First-principles data

According to r²SCAN+rVV10, the band of the Mo-O stretch of O bonded to Mo (one mode per cell) at the reacting site before the step O-MoOCl3* + H2S → O-MoOCl2(SH)* + HCl (earlier: MoOCl4 binds at O-H and loses Cl as HCl) on α-cristobalite SiO2(101) with 4.9 single silanols per nm² (1.6 nm² cell) (remark: not checked against measurements) has an IR intensity per cell from the dynamic dipole normal to the surface of 11 km/mol. According to PBEsol, the band of the antisymmetric Si-N stretch of NH bonded to two Si (2 modes per cell) at the reacting site before the step N-H* + HfBr4 → N-HfBr3* + HBr on β-Si3N4(0001) with surface densities of 6.0 nm⁻² for NH2 and 6.0 nm⁻² for NH (in-plane cell area of 1.5 nm²) (remark: not checked against measurements; less sure, as it couples to atoms that were held; rough, from few k-points) has an infrared intensity per cell, sum of the two in-plane polarizations of 810 km/mol.